Crystal  Symmetry  System  Method  Remark  Result
the reaction Rh(cod)(Cp)* → Rh(cyclo[CCHCHCHCH])(cod)* + H* on Rh(111)  -  cod: 1,5-cyclooctadiene  harmonic transition-state theory on r²SCAN+rVV10//rev-vdW-DF2  the same calculation in rev-vdW-DF2 missed its lab check on barriers; an adsorbate's ring lies on the surface, and has nearly left its metal; the slab's lower magnetic state isn't used  log10 of the backward rate constant in site⁻¹ s⁻¹ at 300 °C and unit coverages -9.6
alpha-quartz SiO2  -  Ir interstitial defect (Ir_i), charge +2, spin 1/2, about C1 symmetry, nucleus: Si with 4 O at 1.58 to 1.68 Å, 2.94 Å from the atom with the most spin  r²SCAN on HSE06 geometries  the isotropic part lacks core polarization  ²⁹Si isotropic hf coupling (A_xx + A_yy + A_zz)/3 3.39 MHz; anisotropic ²⁹Si hyperfine constant b (A∥ = a + 2b) 0.48 MHz
gas-phase reaction TaH(CH3)2Cl2 + H2 → TaH2(CH3)Cl2 + CH4  -  -  PBE0-D3(BJ)//ωB97X-D3(BJ)  the same calculation in ωB97M-V missed its lab check on activation energies  activation enthalpy at 298 K relative to the separated reactants on the singlet surface 76.8 kJ/mol
β-Ga2O3  C2/m  W on Ga's site, charge +1, spin 1, on the Ga site with 6 O at a mean 2.00 Å, about C1 symmetry, nucleus: Ga with 4 O at 1.82 to 1.86 Å, 3.41 Å from the atom with the most spin  DD-PBE0 on HSE06 geometries  -  e²qQ/h for ⁶⁹Ga -22.8 MHz; spin density integrated over the atom's Voronoi cell 0.006 electrons